First-principles data

| Formula | Symmetry | System | Method | Result |
|---|---|---|---|---|
| wakefieldite (yttrium orthovanadate) | - | - | r2SCANh | formation energy -3.31 eV per atom |
| Co2VSn | Fm-3m | - | DFT-r2SCAN | formation energy -0.08 eV per atom |
| BaCuSiTe3 | Pc | temperature: 300 | Boltzmann equation in the hybrid HSE06 | mean lattice thermal conductivity at 300 K by the Boltzmann equation in HSE06 0.29 W/(m K); lattice thermal conductivity in its worst direction at 300 K by the Boltzmann equation in HSE06 0.27 W/(m K); ratio of the best direction's lattice thermal conductivity to the worst's at 300 K by the Boltzmann equation in HSE06 1.16; mean width of the phonons, as a share of their frequency, at 300 K by the Boltzmann equation in HSE06 7.10 %; share of the lattice thermal conductivity that is tunnelling between modes at 300 K by the Boltzmann equation in HSE06 48.00 % |
| monoclinic B1 F5 Mn1 | C2/c | - | r2SCAN+U | volume 13.1 Å³ per atom |